First-principles data

[HSE06 on r²SCAN geometries] amorphous InGaZnO4 of low density (4.75 g/cm³), Ga atom (bonded to 4 O at 1.78 to 1.91 Å), defect-free, quenched sample 8 (remark: such values missed their lab check; a learned potential made the glass): quadrupole coupling C_Q of ⁷¹Ga = 28.3 MHz